Simulation summary

Formula, Space group, Theory, Arithmetic mean of the Voigt and Reuss shear moduli [GPa], VRH-averaged elastic modulus E [GPa], max. Γ phonon freq. (computed cell) [cm-1], ν (Hill average), Polycrystalline P-wave velocity [km/s], vt (polycrystal) [km/s]
monoclinic BrClPb₃S₂, #8, PET-OMAD-S (machine-learned potential), 8.57, 22.69, 226.3, 0.325, 2.333, 1.189